With PBEsol, we obtain for magnesium diffusing along a symmetric Σ3 (112)[1-10] tilt grain boundary in BCC molybdenum (remark: the same calculation in r2SCAN missed its lab check) a segregation energy from its most stable site in bulk Mo (negative if bound) of 0.02 eV.

With PBEsol on HSE06 geometries, we obtain for Si on the Al site adjacent to Si on the Al site in theta-Al2O3 (charge +1, spin 1/2, on the Al site with 4 O at a mean 1.77 Å and the Al site with 4 O at a mean 1.77 Å, about Cs symmetry, nucleus: Si with 4 O at 1.67 to 1.73 Å, part of the defect and with the most spin, mean of 2 alike) (remark: this charge is never the stable one; the isotropic part lacks core polarization) an isotropic ²⁹Si hyperfine coupling a of -320 MHz and an axial ²⁹Si hyperfine coupling b (A∥ = a + 2b) of -23.4 MHz.

With harmonic transition-state theory on rev-vdW-DF2, we obtain for the reaction Ru(Me-amd)2(CO)2* → Ru(CH3NC(CH3)NCH2)(Me-amd)(CO)2* + H* on Ru(10-15) precovered with 11.8 H per nm² (1.69 nm² cell, Me-amd: N,N'-dimethylacetamidinate) (remark: this method missed its lab check on clean surfaces' barriers; an adsorbed state may be short-lived; may be too fast, as any rise to the separated fragments isn't counted) a log10 of the forward rate constant in s⁻¹ (200 °C) of 5.0, a log10 of the forward rate constant in s⁻¹ (300 °C) of 6.5 and a log10 of the forward rate constant in s⁻¹ (400 °C) of 7.6.

With r2SCAN+rVV10, we obtain for the Wulff shape of antipolar orthorhombic (Pbca) Hf0.5Zr0.5O2 (long axis a, with water at a chemical potential of -1.5 eV from a free molecule's energy at 0 K, built from the faces (001), (010), (011), (100), (201), (210), (211)) (remark: not checked against measurements) an area share of the (210) faces of 10 %.

Calculations on the reaction cyclo[C(CH3)(Si)CHCHCHCH]* → (MeCp)* + Si* on Sc/Si-terminated ScSi(010) (axes c < a < b) with r2SCAN+rVV10//rev-vdW-DF2 (remark: not checked against measurements) yield a reaction energy (each species adsorbed separately) of -1.82 eV.

With ωB97X-D3(BJ), we obtain for the product complex of the gas-phase ligand exchange NiHCl + AlH3 → NiH2 + AlH2Cl (triplet) a Ni-Cl distance (bond that the reaction breaks) of 3.82 Å, a Ni-Cl Mayer bond order (bond that the reaction breaks) of 0.02, a Al-H distance (bond that the reaction breaks) of 1.74 Å, a Al-H Mayer bond order (bond that the reaction breaks) of 0.51, a Ni-H distance (bond that the reaction forms) of 1.66 Å and a Ni-H Mayer bond order (bond that the reaction forms) of 0.46.

With RPBE//rev-vdW-DF2, we obtain for the reaction cyclo[C(CHC)CCHCHCH]* → cyclo[CCCHCHCH]* + CHC* on Al-terminated Ni2Al3(10-11) an activation barrier from the adsorbed reactant of 1.72 eV.

With r2SCAN with semicore states, we obtain for an O atom (bonded to 3 In and 1 Zn at 1.94 to 2.38 Å) in non-crystalline In–Ga–Zn oxide with [In]:[Ga]:[Zn] = 10:1:1 (quenched, defect-free, sample ID 5) (remark: such values missed their lab check; a learned potential made the glass) a quadrupole coupling C_Q of ¹⁷O of -1.83 MHz.

With r2SCAN+rVV10, we obtain for the reaction SiH2Cl2 → SiH2Cl* + Cl* (dissociative adsorption) on bare Cu(110) (1.08 nm² cell) a Bader charge of the reacting Cu atom at the transition state of 0.15 e, a Bader charge of the reacting Si atom at the transition state of 1.80 e and a Bader charge of the reacting Cl atom at the transition state of -0.63 e.

With r2SCAN+rVV10, we obtain for a gain peak (mostly the Ge-H stretch of GeH3 bonded to Si; the higher in wavenumber of 2 such) in the infrared difference spectrum (after less before, reacting groups only, field normal to the surface, 20 cm-1 line width) of the step Ge2H6(g) → GeH3* + GeH3* (at two top atoms that face each other across a trough (bare Si and bare Si)) on otherwise H-terminated Si(110) (simulation cell of 1.3 nm²) (remark: the product may have lower forms) a harmonic wavenumber of 2155 cm-1.

With DD-RSH-CAM, we obtain for Rh on Al's site in Al8SbAs7 (F-43m) (an ordered alloy, on the 16e site with 3 As + 1 Sb neighbours at a mean 2.49 Å) an emission width at 300 K (hole capture at charge -1) of 0.24 eV.

Calculations on the saddle point for the gas-phase SiH2I2 + CH3C(O)OH → SiHI2OC(CH3)(O) + H2 protonolysis reaction (S = 0 pathway) with ωB97X-D3(BJ) yield a magnitude of the imaginary frequency of 1060 cm-1, a Si-H distance (additional bond between the two reactants) of 2.23 Å, a Si-H Mayer bond order (additional bond between the two reactants) of 0.13 and a total Hirshfeld charge on the first reactant's atoms of -0.16 e.